r2SCAN with spin–orbit coupling + Boltzmann transport with a constant mean free path gives the lanthanum iridium silicide LaIr2Si2 (I4/mmm) (r2SCAN-relaxed structure) (remark: not checked against measurements) a transverse orbital magnetoresistance Δρ/ρ (averaged over three axes, with field times mean free path at 100 T nm) of 0.36 %, a transverse orbital magnetoresistance Δρ/ρ (averaged over three axes, with field times mean free path at 1000 T nm) of 16 %, a longitudinal orbital magnetoresistance Δρ/ρ (averaged over three axes, with field times mean free path at 100 T nm) of 0.19 % and a longitudinal orbital magnetoresistance Δρ/ρ (averaged over three axes, with field times mean free path at 1000 T nm) of 12 %.

PBEsol + Boltzmann transport with a constant mean free path predicts that hexagonal close-packed magnesium metal (r2SCAN-relaxed structure) (remark: not checked against measurements) has a transverse orbital magnetoresistance Δρ/ρ (averaged over three axes, with field times mean free path at 100 T nm) of 3.0 %, a transverse orbital magnetoresistance Δρ/ρ (averaged over three axes, with field times mean free path at 1000 T nm) of 65 %, a longitudinal orbital magnetoresistance Δρ/ρ (averaged over three axes, with field times mean free path at 100 T nm) of 1.3 % and a longitudinal orbital magnetoresistance Δρ/ρ (averaged over three axes, with field times mean free path at 1000 T nm) of 27 %.

HSE06 + Boltzmann transport with a constant mean free path predicts that the Ca-Pd compound Ca3Pd2 (R-3) (r2SCAN-relaxed structure) (remark: not checked against measurements) has a transverse orbital magnetoresistance Δρ/ρ (averaged over three axes, with field times mean free path at 100 T nm) of 3.7 %, a transverse orbital magnetoresistance Δρ/ρ (averaged over three axes, with field times mean free path at 1000 T nm) of 89 %, a longitudinal orbital magnetoresistance Δρ/ρ (averaged over three axes, with field times mean free path at 100 T nm) of 2.2 % and a longitudinal orbital magnetoresistance Δρ/ρ (averaged over three axes, with field times mean free path at 1000 T nm) of 46 %.

r2SCAN with spin–orbit coupling + Boltzmann transport with a constant mean free path gives the lanthanum hafnium antimonide La3HfSb5 (P63/mcm) (r2SCAN-relaxed structure) (remark: not checked against measurements; without dispersion, so weakly bound layers or chains may lie too far apart) a transverse orbital magnetoresistance Δρ/ρ (averaged over three axes, with field times mean free path at 100 T nm) of 0.71 %, a transverse orbital magnetoresistance Δρ/ρ (averaged over three axes, with field times mean free path at 1000 T nm) of 17 %, a longitudinal orbital magnetoresistance Δρ/ρ (averaged over three axes, with field times mean free path at 100 T nm) of 0.32 % and a longitudinal orbital magnetoresistance Δρ/ρ (averaged over three axes, with field times mean free path at 1000 T nm) of 5.3 %.

HSE06 + Boltzmann transport with a constant mean free path gives delta-Ga (R-3m) (r2SCAN structure) (remark: not checked against measurements) a transverse orbital magnetoresistance Δρ/ρ (averaged over three axes, with field times mean free path at 100 T nm) of 11 %, a transverse orbital magnetoresistance Δρ/ρ (averaged over three axes, with field times mean free path at 1000 T nm) of 140 %, a longitudinal orbital magnetoresistance Δρ/ρ (averaged over three axes, with field times mean free path at 100 T nm) of 6.1 % and a longitudinal orbital magnetoresistance Δρ/ρ (averaged over three axes, with field times mean free path at 1000 T nm) of 58 %.

LAK + Boltzmann transport with a constant mean free path predicts that YRh2Si (P63/mmc) (r2SCAN structure) (remark: not checked against measurements) has a transverse orbital magnetoresistance Δρ/ρ (averaged over three axes, with field times mean free path at 100 T nm) of 5.5 %, a transverse orbital magnetoresistance Δρ/ρ (averaged over three axes, with field times mean free path at 1000 T nm) of 89 %, a longitudinal orbital magnetoresistance Δρ/ρ (averaged over three axes, with field times mean free path at 100 T nm) of 2.7 % and a longitudinal orbital magnetoresistance Δρ/ρ (averaged over three axes, with field times mean free path at 1000 T nm) of 27 %.

LAK + Boltzmann transport with a constant mean free path predicts that zirconium digermanide (Cmcm) (DFT-r2SCAN optimised structure, c_0 < a_0 < b_0) (remark: not checked against measurements) has a transverse orbital magnetoresistance Δρ/ρ (averaged over three axes, with field times mean free path at 100 T nm) of 2.6 %, a transverse orbital magnetoresistance Δρ/ρ (averaged over three axes, with field times mean free path at 1000 T nm) of 66 %, a longitudinal orbital magnetoresistance Δρ/ρ (averaged over three axes, with field times mean free path at 100 T nm) of 1.5 % and a longitudinal orbital magnetoresistance Δρ/ρ (averaged over three axes, with field times mean free path at 1000 T nm) of 35 %.

HSE06 + Boltzmann transport with a constant mean free path gives Y3ReB7 (Cmcm) (r2SCAN structure, axes a < c < b) (remark: not checked against measurements) a transverse orbital magnetoresistance Δρ/ρ (averaged over three axes, with field times mean free path at 100 T nm) of 2.8 %, a transverse orbital magnetoresistance Δρ/ρ (averaged over three axes, with field times mean free path at 1000 T nm) of 84 %, a longitudinal orbital magnetoresistance Δρ/ρ (averaged over three axes, with field times mean free path at 100 T nm) of 1.1 % and a longitudinal orbital magnetoresistance Δρ/ρ (averaged over three axes, with field times mean free path at 1000 T nm) of 19 %.

PBEsol + Boltzmann transport with a constant mean free path gives AgO (P42/mmc) (r2SCAN structure) (remark: not checked against measurements) a transverse orbital magnetoresistance Δρ/ρ (averaged over three axes, with field times mean free path at 100 T nm) of 0.75 %, a transverse orbital magnetoresistance Δρ/ρ (averaged over three axes, with field times mean free path at 1000 T nm) of 25 %, a longitudinal orbital magnetoresistance Δρ/ρ (averaged over three axes, with field times mean free path at 100 T nm) of 0.27 % and a longitudinal orbital magnetoresistance Δρ/ρ (averaged over three axes, with field times mean free path at 1000 T nm) of 8.4 %.

PBEsol + Boltzmann transport with a constant mean free path gives NaAlGe (P4/nmm) (r2SCAN structure) (remark: not checked against measurements) a transverse orbital magnetoresistance Δρ/ρ (averaged over three axes, with field times mean free path at 100 T nm) of 5.7 %, a transverse orbital magnetoresistance Δρ/ρ (averaged over three axes, with field times mean free path at 1000 T nm) of 140 %, a longitudinal orbital magnetoresistance Δρ/ρ (averaged over three axes, with field times mean free path at 100 T nm) of 1.6 % and a longitudinal orbital magnetoresistance Δρ/ρ (averaged over three axes, with field times mean free path at 1000 T nm) of 16 %.

PBEsol + Boltzmann transport with a constant mean free path gives Lu3Ru2Ge3 (Cmcm) (r2SCAN structure, axes a < b < c) (remark: not checked against measurements) a transverse orbital magnetoresistance Δρ/ρ (averaged over three axes, with field times mean free path at 100 T nm) of 1.8 %, a transverse orbital magnetoresistance Δρ/ρ (averaged over three axes, with field times mean free path at 1000 T nm) of 41 %, a longitudinal orbital magnetoresistance Δρ/ρ (averaged over three axes, with field times mean free path at 100 T nm) of 0.66 % and a longitudinal orbital magnetoresistance Δρ/ρ (averaged over three axes, with field times mean free path at 1000 T nm) of 11 %.

r2SCAN with spin–orbit coupling + Boltzmann transport with a constant mean free path gives Zr5Sb3S (P63/mcm) (r2SCAN-relaxed structure) (remark: not checked against measurements) a transverse orbital magnetoresistance Δρ/ρ (averaged over three axes, with field times mean free path at 100 T nm) of 4.5 %, a transverse orbital magnetoresistance Δρ/ρ (averaged over three axes, with field times mean free path at 1000 T nm) of 90 %, a longitudinal orbital magnetoresistance Δρ/ρ (averaged over three axes, with field times mean free path at 100 T nm) of 1.8 % and a longitudinal orbital magnetoresistance Δρ/ρ (averaged over three axes, with field times mean free path at 1000 T nm) of 23 %.

HSE06 + Boltzmann transport with a constant mean free path gives the yttrium gold silicide YAu2Si2 (I4/mmm) (r2SCAN-relaxed structure) (remark: not checked against measurements) a transverse orbital magnetoresistance Δρ/ρ (averaged over three axes, with field times mean free path at 100 T nm) of 0.79 %, a transverse orbital magnetoresistance Δρ/ρ (averaged over three axes, with field times mean free path at 1000 T nm) of 23 %, a longitudinal orbital magnetoresistance Δρ/ρ (averaged over three axes, with field times mean free path at 100 T nm) of 0.62 % and a longitudinal orbital magnetoresistance Δρ/ρ (averaged over three axes, with field times mean free path at 1000 T nm) of 18 %.

HSE06 + Boltzmann transport with a constant mean free path predicts that AlB2-type zirconium boride (r2SCAN-relaxed structure) (remark: not checked against measurements) has a transverse orbital magnetoresistance Δρ/ρ (averaged over three axes, with field times mean free path at 100 T nm) of 1.8 %, a transverse orbital magnetoresistance Δρ/ρ (averaged over three axes, with field times mean free path at 1000 T nm) of 76 %, a longitudinal orbital magnetoresistance Δρ/ρ (averaged over three axes, with field times mean free path at 100 T nm) of 1.5 % and a longitudinal orbital magnetoresistance Δρ/ρ (averaged over three axes, with field times mean free path at 1000 T nm) of 42 %.

PBEsol + Boltzmann transport with a constant mean free path predicts that zirconium(I) chloride (R-3m) (r2SCAN-relaxed structure) (remark: not checked against measurements; without dispersion, so weakly bound layers or chains may lie too far apart; the lattice has imaginary phonons at 295 K in one or more functionals) has a transverse orbital magnetoresistance Δρ/ρ (averaged over three axes, with field times mean free path at 100 T nm) of 1.1 %, a transverse orbital magnetoresistance Δρ/ρ (averaged over three axes, with field times mean free path at 1000 T nm) of 62 %, a longitudinal orbital magnetoresistance Δρ/ρ (averaged over three axes, with field times mean free path at 100 T nm) of 0.29 % and a longitudinal orbital magnetoresistance Δρ/ρ (averaged over three axes, with field times mean free path at 1000 T nm) of 2.7 %.

r2SCAN + Boltzmann transport with a constant mean free path predicts that La2Zn3Ge6 (Cmcm) (r2SCAN structure, axes c < a < b) (remark: not checked against measurements) has a transverse orbital magnetoresistance Δρ/ρ (averaged over three axes, with field times mean free path at 100 T nm) of 6.1 %, a transverse orbital magnetoresistance Δρ/ρ (averaged over three axes, with field times mean free path at 1000 T nm) of 120 %, a longitudinal orbital magnetoresistance Δρ/ρ (averaged over three axes, with field times mean free path at 100 T nm) of 2.5 % and a longitudinal orbital magnetoresistance Δρ/ρ (averaged over three axes, with field times mean free path at 1000 T nm) of 23 %.